{"compound": "yttrium silver nickel germanide YAgNiGe2", "space_group": "I-4m2", "method": "HSE03", "density of states within about 0.2 eV of the Fermi level [states/eV per atom]": 0.320}
{"compound": "Ge2O6Zr", "space_group": "P-31m", "method": "LDA", "remark": "doubtful", "mean electron effective mass [electron masses]": 0.84}